{"compound": "tetragonal Zn-Rh-In compound ZnRhIn₂", "space_group": "No. 123", "method": "DFT (LDA)", "theoretical band gap [eV]": 0.00}
{"compound": "Cd6S3SeTe2", "space_group": "P3m1", "method": "DFT (PBEsol)", "G_Hill [GPa]": 15.07, "Young's modulus (Voigt–Reuss–Hill average) [GPa]": 41.13, "C11 [GPa]": 71.70, "C12 [GPa]": 42.75, "C13 [GPa]": 36.01, "C33 [GPa]": 82.07}
{"compound": "CaCu5", "space_group": "F-43m", "method": "WC", "theoretical band gap [eV]": 0.00}
{"compound": "tetragonal ordered InP₀.₈Sb₀.₂", "space_group": "No. 119", "system": "(001) in-plane biaxial strain of -1%", "method": "DFT (r2SCAN)", "out-of-plane strain normal to (001) [%]": 1.084}